According to transition-state theory on r²SCAN+rVV10, the reaction H2(g) + Cl* → H* + HCl(g) (exchange with a surface group; the molecule's H atom bonds to the surface group's Cl atom, and the rest of the molecule stays on the surface) at a surface Ga atom on otherwise clean GaAs(001) surface in its c(4×4)α reconstruction (an adjacent As H-terminated, middle dimer in its block, cell 1.28 nm²) (remark: not checked against measurements) has a log rate (base 10, s⁻¹ per free site) with the gas at 1 Torr as the initial state, at 400 °C of -6.5, a log rate (base 10, s⁻¹ per free site) with the gas at 1 Torr as the initial state, at 550 °C of -4.5 and a log rate (base 10, s⁻¹ per free site) with the gas at 1 Torr as the initial state, at 700 °C of -3.1.
According to r2SCAN, one boron atom introduced into the amorphous TiSi structure (in one cell, at the highest saddle of the easiest endless path, with nearby atoms Si 1.97, Si 1.98, Ti 2.14, Ti 2.15, Ti 2.45 Å away) (remark: a learned potential made the glass; no mode is imaginary here, as the unstable one also moves the host) has a lowest of the three B vibrational frequencies with host atoms fixed of 111 1/cm, a ν<sub>2</sub> of B (fixed host, ν<sub>1</sub> ≤ ν<sub>2</sub> ≤ ν<sub>3</sub>) of 598 1/cm and a boron vibrational wavenumber in the fixed host (highest of three modes) of 766 1/cm.
At the HSE06 ΔSCF on r²SCAN+rVV10 geometries level, a surface N atom (bonded to 2 Si, and to C of the adsorbate; 0.2 Å below the adsorbate-free surface's top heavy atom) beside reacted HCOOH (split into OH (on Si) and CHO (on N and Si)) on clean (0001) surface of β-Si<sub>3</sub>N<sub>4</sub> (surface coverage 0.67 nm⁻²) (remark: its lab check passed, but had no case like this; the surface is metastable, as it has a lower form; other products may be lower; less sure, as electrons probably drifted into a level that the hole pulls down) shows a N 1s core ionization energy (relative to the vacuum level of the surface with no adsorbate, calibrated using one experimental peak) of 405.16 eV and a ΔE<sub>B</sub>(N 1s) relative to the substrate line of 2.50 eV.
According to HSE06 on r²SCAN geometries, an O atom (bonded to 1 Ga and 2 Zn at 1.84 to 1.94 Å) (the lower in coupling of 2 such) in amorphous oxide of Ga and Zn in the atomic ratio 1:2 (no defects, quench #5) (remark: such values missed their lab check; a learned potential made the glass) has a C_Q (e²qQ/h) of ¹⁷O of 5.53 MHz.
At the r2SCAN level, an O atom (bonded to 2 In and 2 Ga; 2.38 Å from the defect) at an O vacancy holding one H (charge -1; as H on metal; the missing O was bonded to 1 In, 1 Ga and 1 Zn; nearest metals Zn at 1.5 Å, Ga at 1.8 Å, In at 2.0 Å, Ga at 2.7 Å and Zn at 3.5 Å) in amorphous oxide with a metal composition of In:Ga:Zn = 2:1:1 (remark: such values missed their lab check; a learned potential made the glass; the structure isn't a minimum in HSE06; it may ionize in a larger cell; metals trap two of the electrons, and in HSE06 such forms are almost never as stable as charge +1) shows a C_Q (e²qQ/h) of ¹⁷O of 1.34 MHz and a quadrupolar asymmetry parameter η<sub>Q</sub> of 0.52.
At the r2SCAN level, an O vacancy with 2 H atoms added near the interface between orthorhombic Hf<sub>0.5</sub>Zr<sub>0.5</sub>O<sub>2</sub>(100) and amorphous SiO<sub>2</sub> (d<sub>int</sub> = 5.7 Å (in a-SiO<sub>2</sub>, from interface #1)) (remark: one site in one model; a metastable level in HSE06; the passivant doesn't stay bonded at the defect; includes a wider rearrangement of the stack; the same calculation in HSE06 missed its lab check) shows an ε(+4/+3) above the valence band of orthorhombic-phase Hf<sub>0.5</sub>Zr<sub>0.5</sub>O<sub>2</sub> of 0.93 eV.
At the r2SCAN level, interstitial O paired with Mn substituting for Mo in Mo in Im-3m (supercell size: 108 sites) (remark: not checked against measurements; the functionals find different magnetic states; this functional magnetizes the host in some of these cells, perhaps spuriously) shows an E<sub>b</sub> of the most stable configuration found (E<sub>b</sub> > 0 for attraction) of 0.867 eV.
According to CCSD(T)//ωB97X-D3(BJ), the protonolysis reaction SiFI3(g) + HI(g) → SiI4(g) + HF(g) has a heat of reaction ΔH at 298 K of 54.9 kJ/mol.
At the RPBE//rev-vdW-DF2 level, NH2 adsorbed on Al/Co-terminated CoAl(110) precovered with 6.6 Al(CH3) per nm² (0.91 nm² cell) (remark: the same calculation in rev-vdW-DF2 missed its lab check on clean surfaces; the layer rearranges into a higher form than its reference, and a lower one may exist) shows a formation energy w.r.t. NH<sub>3</sub>(g) + H<sub>2</sub>(g) of 0.91 eV and an adsorption energy difference from the bare surface (positive if weaker) of 1.02 eV.
At the r²SCAN+rVV10 level, initially bare rutile TiO2(110), after replacing 1.7 O per nm² by S (surface area of 1.15 nm² per cell) (remark: sensitive to the slab's thickness) shows an average Bader charge, before surface modification, on surface Ti atoms that receive 1 added S of 2.33 e, a mean net atomic charge (Bader) after modification, surface Ti with 1 added S neighbours of 2.26 e, an initial mean bond distance to back-bonded O neighbours, intact bonds, for surface Ti that takes up 1 added S of 1.978 Å and an avg. Ti-O back bond length, modified surface, intact bonds, surface Ti with 1 added S of 1.944 Å.
At the harmonic transition-state theory on r²SCAN+rVV10//rev-vdW-DF2 level, the step in which adsorbed Rh(CH<sub>2</sub>CHCH<sub>2</sub>)(CO)<sub>2</sub> and adsorbed O react to give adsorbed Rh(CO)<sub>2</sub> and adsorbed CH<sub>2</sub>CH(CH<sub>2</sub>)O on Rh(100) (remark: the same calculation in rev-vdW-DF2 missed its lab check on barriers; the saddle is only one stage's, and another may be higher; a much lower path may exist; DFT didn't follow the whole path) shows a lg(k<sub>f</sub>/s⁻¹) at 200 °C, site-normalised, unit coverages of -2.9, a lg(k<sub>f</sub>/s⁻¹) at 300 °C, site-normalised, unit coverages of -0.1, a lg(k<sub>f</sub>/s⁻¹) at 400 °C, site-normalised, unit coverages of 1.8 and a lg(k<sub>rev</sub>/s⁻¹) at 300 °C, site-normalised, unit coverages of 4.2.
At the HISS + transition-state theory with a kT/h prefactor level, a Si dangling bond (backed by three Si, a centre of the Pb family) near the interface of SiO<sub>2</sub> on Si<sub>0.75</sub>Ge<sub>0.25</sub>(110) pseudomorphic to Si (0.7 Å into the Si0.75Ge0.25 from interface 2, total charge 0, reaction: Si-H + HF → Si-F + H2) (remark: one path at one site in one model; an end point may not be fully relaxed; the products have a lower arrangement; not checked against measurements) shows a log10 k<sub>r</sub> (s⁻¹, ZPE-corrected, T = 125 °C) of -3.7 and a log10 k<sub>r</sub> (s⁻¹, ZPE-corrected, T = 400 °C) of 3.3.